First-principles data

HfSnS4 [No. 65] (-0.8% biaxial strain parallel to (001)) was studied in r2SCAN, where its DOS within ~0.2 eV of E_F equals 0.038 states/eV per atom, its strain energy equals 1.271 meV atom⁻¹ and its average in-plane stress (σ_xx + σ_yy)/2 (tensile > 0) equals -1.051 GPa.